Relaxed structures from a DFT study of these cases:
- cleavage on the (100) plane of Pt3Ti (Pm-3m); L12 structure
- the (100) surface of Pt3Ti (Pm-3m); L12 structure, cut between atomic planes 1.96 Å apart, with Pt and Ti outermost on one side and Pt on the other

They can include metastable forms, forms that only their symmetry keeps from distorting, and reference structures, such as a clean host or a free molecule. Many lattices were held, and may come from another functional. Learned potentials proposed many of the starting structures, and made any amorphous part.

The crystal (Pt3Ti), relaxed in r2SCAN with the lattice free:
{"group": "Pm-3m", "cell": {"a": 3.921}, "sites": [["Pt", "3c", 0, 0.5, 0.5], ["Ti", "1a", 0, 0, 0]]}

A slab (12 Pt and 4 Ti atoms), relaxed in r2SCAN with the first 6 atoms held:
16
Lattice="3.9206 0 0 0 3.9206 0 0 0 28.2" pbc="T T F"
Ti 0 0 12.131
Pt 1.96 1.96 12.131
Pt 1.96 0 14.091
Pt 0 1.96 14.091
Ti 0 0 16.051
Pt 1.96 1.96 16.051
Pt 0 1.96 6.495
Ti 0 0 8.142
Pt 1.96 1.96 8.232
Pt 1.96 0 10.204
Pt 0 1.96 10.168
Pt 1.96 0 18.014
Pt 0 1.96 17.978
Ti 0 0 20.04
Pt 1.96 1.96 19.951
Pt 1.96 0 21.687

A slab (12 Pt and 4 Ti atoms), relaxed in r2SCAN with the first 6 atoms held:
16
Lattice="3.9206 0 0 0 3.9206 0 0 0 28.2" pbc="T T F"
Ti 0 0 12.131
Pt 1.96 1.96 12.131
Pt 1.96 0 14.091
Pt 0 1.96 14.091
Ti 0 0 16.052
Pt 1.96 1.96 16.052
Pt 0.001 2.237 6.503
Ti 0 0.088 8.154
Pt 1.961 1.826 8.2
Pt 0 1.97 10.169
Pt 1.96 3.907 10.203
Pt 1.97 0.001 18.014
Pt 3.907 1.961 17.98
Ti 0.088 0 20.029
Pt 1.826 1.961 19.983
Pt 2.237 0.001 21.68

A slab (12 Pt and 4 Ti atoms), relaxed in r2SCAN with the first 4 atoms held:
16
Lattice="3.9206 0 0 0 3.9206 0 0 0 26.2" pbc="T T F"
Ti 0 0 12.131
Pt 1.96 1.96 12.131
Pt 1.96 0 14.091
Pt 0 1.96 14.091
Pt 1.96 0.005 6.369
Pt 0 1.965 6.369
Ti 0 0.004 8.086
Pt 1.96 1.964 8.258
Pt 1.96 0.002 10.21
Pt 0 1.962 10.21
Pt 1.96 1.958 16.044
Ti 0 3.919 16.042
Pt 0 1.955 18.01
Pt 1.96 3.915 18.01
Pt 1.96 1.953 19.922
Ti 0 0.002 19.968

The crystal (Pt3Ti), relaxed in PBEsol with the lattice free:
{"group": "Pm-3m", "cell": {"a": 3.9}, "sites": [["Pt", "3c", 0, 0.5, 0.5], ["Ti", "1a", 0, 0, 0]]}

The crystal (Pt3Ti), relaxed in RPBE with the lattice free:
{"group": "Pm-3m", "cell": {"a": 3.971}, "sites": [["Pt", "3c", 0, 0.5, 0.5], ["Ti", "1a", 0, 0, 0]]}
